First-principles data

Formula	Symmetry	Case	Functional	Remark	Result
CH3N(C)CHC* fragmentation step giving CH3NC* + CHC* on an Ni(111) slab	-	-	harmonic transition-state theory on rev-vdW-DF2	this method missed its lab check on barriers	log₁₀ of the forward rate constant kf (s⁻¹) at 200 °C 1.8; log₁₀ of the forward rate constant kf (s⁻¹) at 300 °C 3.9; log₁₀ of the forward rate constant kf (s⁻¹) at 400 °C 5.3; log10 of the site-normalized backward rate constant in s⁻¹ at unit coverages, 300 °C 1.4
cubic boron arsenide	-	B vacancy, spin-polarized, total moment 1 μB at charge state -2 and 0 μB at charge state -3	DD-r2SCAN + one-dimensional multiphonon theory with HSE06 coupling	the carrier changes its orbital on the way; such values missed their lab check badly, and real capture can be far faster	σn(T = 300 K) for direct multiphonon capture of an electron at a defect of charge -2 4.3e-20 cm²
amorphous In-Ga-Zn oxide (In:Ga:Zn = 2:1:1)	-	O atom (bonded to 3 In; 3.16 Å from the defect) at interstitial H (charge -1; as a hydroxyl; nearest metals In at 2.5 Å, In at 2.7 Å, Zn at 2.8 Å, Zn at 2.8 Å and In at 2.9 Å)	r2SCAN	such values missed their lab check; a learned potential made the glass; the structure isn't a minimum in HSE06; metals trap two of the electrons, and in HSE06 such forms are almost never as stable as charge +1; includes a lasting rearrangement of the glass	¹⁷O QCC (C_Q) 4.14 MHz; asymmetry parameter of the nuclear quadrupole interaction 0.59
amorphous Ga-Zn oxide (Ga:Zn = 1:2)	-	Zn atom (bonded to 4 O and 1 H; to 4 O without the defect; 1.72 Å from the defect) at interstitial H (charge -1; as H on metal; nearest metals Zn at 1.7 Å, Zn at 1.7 Å, Zn at 2.6 Å, Ga at 2.6 Å and Zn at 3.4 Å)	HSE06 on r2SCAN geometries	such values missed their lab check; a learned potential made the glass; usually not the lowest form at this charge	C_Q (e²qQ/h) of ⁶⁷Zn 15.7 MHz
ruthenium (0001) bearing a complete H adlayer in the fcc positions	-	O atom (in HO2; bonded to H and O, and to Ru of the surface) of reacted O2 (turned into HO2 (with H from the slab, on Ru)), coverage 0.99 × 10¹⁴ cm⁻²	r2SCAN+rVV10	other products may be lower	O–H bond length 0.97 angstrom; bond distance R(O–O) 1.49 angstrom; d(O–Ru_surf) 2.34 angstrom; height relative to the topmost heavy atom of the surface before adsorption 2.2 angstrom
OH-terminated amorphous SiO2 (4.1 OH nm⁻²)	-	reaction Ru(tmm)(CO)3 → Ru(tmm)(CO)2* + CO (Ru(tmm)(CO)3 = tricarbonyl(trimethylenemethane)ruthenium) at a full inhibitor layer of trimethoxy(phenyl)silane (bound by SiPh(OMe)3 + H* → SiC8H11O2* + CH4O; 2.1 per nm²), less one molecule per cell,, A = 1.45 nm², P = 10 Pa	transition-state theory on ωB97M-V//r2SCAN+rVV10	not checked against measurements; an unconfirmed saddle; one patch of a glass that a learned potential made; the reference layer relaxed to a lower form; the slab has a lower form; with estimated vibrations	log10 of the rate constant from the adsorbed state in s⁻¹ at 250 °C -3.7
amorphous Cu50Zr50 with one copper atom removed	-	mean across local environments, one per site	RPBE on r2SCAN geometries	not checked against measurements; a learned potential made the glass; sites were chosen for an easy hop of the host's atom	ΔE‡ for a neighboring Cu atom hopping into the vacancy 0.75 eV
isolated Mo adatom on Ir(111) under 1.5% biaxial compressive strain	-	-	r2SCAN+rVV10	this method missed its lab check on metal adatoms	adatom adsorption energy, E_ads = E(slab+atom) − E(slab) − E(atom) -4.611 eV
(0001) surface of β-Si3N4 terminated by NH2 (6.0 nm⁻²) and NH (6.0 nm⁻²)	-	etch step (*N)2(*NH)TiF + HF(g) + H2O(g) → (*N)2TiF2···*NH2 + H2O(g) (HF adding across the Ti-N back bond (to *NH), with H2O as the proton's relay; Ti in place of the reacting Si atom), in-plane cell area of 1.50 nm²	HSE06-D3(BJ)//r2SCAN+rVV10 with a CCSD(T) cluster correction	r2SCAN+rVV10 missed its lab check on barriers; a lower path may exist	reaction barrier measured from the adsorbed initial state 0.93 eV; saddle-point energy relative to the separated-reactant asymptote -0.24 eV; activation energy of the reverse reaction starting from the adsorbed products 0.98 eV
NiCl2(10-14)	-	reaction Ni* + Cl* + Hacac(g) → Ni(acac)* + HCl(g) at a top Ni atom (originally bonded to 5 Cl), cell area 1.44 nm²	HSE06-D3(BJ)//r2SCAN+rVV10	not checked against measurements	ΔE of ligand uptake 0.29 eV
dissociative (e,2e) reaction of gas-phase SO2Br2 leading to neutral SO2Br and the Br⁺ ion	-	-	PBE0-D3(BJ)//ωB97X-D3(BJ)	not checked against measurements	thermochemical threshold Eth(0 K) 13.62 eV
the gas-phase protolysis RuCp2 + N2H4 → Ru(NH2NH)Cp + CpH	-	-	transition-state theory with Eckart tunneling on ωB97M-V//ωB97X-D3(BJ)	this method missed its lab check on rates; part of the path wasn't followed, so the barrier may be higher	log10 k_HPL at 100 °C (k in cm³/molecule/s) -42.1; log10 k_HPL at 200 °C (k in cm³/molecule/s) -36.1; log10 k_HPL at 300 °C (k in cm³/molecule/s) -32.2; log10 k_HPL at 400 °C (k in cm³/molecule/s) -29.4
LiCaGe2	Pnma	at the r2SCAN equilibrium geometry, lattice constants ordered b < a < c	PBEsol + Boltzmann transport with a constant mean free path	the same calculation in r2SCAN missed its lab check; so anisotropic that a polycrystal's value can lie far from the mean	weak-field ordinary Hall coefficient at 295 K with the magnetic field along the a axis 4.38 ×10⁻¹⁰ m³/C; ordinary Hall coefficient for B ∥ b and ωcτ ≪ 1 at 295 K (RH < 0 for electrons) 10.2 ×10⁻¹⁰ m³/C; low-field ordinary Hall coefficient RH at 295 K for B ∥ c 6.75 ×10⁻¹⁰ m³/C; ordinary Hall effect (OHE) coefficient averaged over orientations at 295 K (weak field, negative for electrons) 7.10 ×10⁻¹⁰ m³/C
the gas-phase dissociation NiCl2(thf)⁺ (in loosely held pieces) → NiCl2⁺ + THF	-	thf: tetrahydrofuran	ωB97M-V//ωB97X-D3(BJ)	not checked against measurements; a ground state's spin is unsure; spin-contaminated; DFT may falsely share the charge between the ion's pieces	reaction energy for dissociation at 0 K 3.88 eV
V3CP	Cmcm	r2SCAN-optimized geometry with lattice parameters a < c < b	r2SCAN	-	ρ₀λ product along a (constant mean free path approximation) 10.4 ×10⁻¹⁶ Ω m²; b-axis ρ₀λ figure of merit in the constant-mean-free-path approximation 20.8 ×10⁻¹⁶ Ω m²; ρ₀λ product along c (constant mean free path approximation) 8.49 ×10⁻¹⁶ Ω m²; ρλ (constant λ, from direction-averaged σ) 11.5 ×10⁻¹⁶ Ω m²
amorphous mixed oxide of indium, gallium and zinc in the atomic proportions 4:1:1	-	In atom (bonded to 5 O; 2.89 Å from the defect) at interstitial H (charge -1; as a hydroxyl; nearest metals In at 2.4 Å, In at 2.5 Å, In at 2.8 Å, In at 2.9 Å and In at 2.9 Å)	LAK on r2SCAN geometries	such values missed their lab check, which had only other elements; a learned potential made the glass; it may ionize in a larger cell; metals trap two of the electrons, and in HSE06 such forms are almost never as stable as charge +1; includes a lasting rearrangement of the glass; the sign means little, as η is near 1	¹¹⁵In quadrupole coupling C_Q (eQV_zz/h) -302 MHz